crystal, system, functional, remark, result
*AlHCl → *AlCl + *H over Ru(0001), -, optB88-vdW//rev-vdW-DF2, this method puts whole depositions too far uphill, reaction energy with each species adsorbed separately -0.05 eV
*Mo(C2H5)Cl3 → *Mo(C2H4)Cl3 + *H over Mo(110), -, optB88-vdW//rev-vdW-DF2, this method puts whole depositions too far uphill; a bond is so stretched that an adsorbate may be little more than its pieces, reaction energy with each species adsorbed separately -0.73 eV
clean (111) facet of Cu, "reaction SiMe3(OMe) → C4H11OSi* + H* (by C-H scission; SiMe3(OMe) = methoxytrimethylsilane), 0.88 nm² cell", optB88-vdW//r2SCAN+rVV10, not checked against measurements, ΔE_rxn (separated reactants → adsorbed products) 0.11 eV
a-SiO2 with a surface OH coverage of 4.1 per nm², "reaction O-H* + Hf(NMe2)4 → O-Hf(NMe2)3* + HNMe2 (Hf(NMe2)4 = tetrakis(dimethylamido)hafnium) at a full inhibitor layer of tris(dimethylamino)(methyl)silane (bound by SiMe(NMe2)3 + H* → SiC5H15N2* + C2H7N; 1.4 per nm²), less one molecule per cell,, 1.45 nm² cell", HSE06-D3(BJ)//r2SCAN+rVV10, not checked against measurements; one patch of a glass that a learned potential made; other bonds change too; the slab has a lower form, "ΔE_rxn (separated reactants → adsorbed products) -3.01 eV; reaction energy including product desorption, relative to the separated reactants -2.34 eV"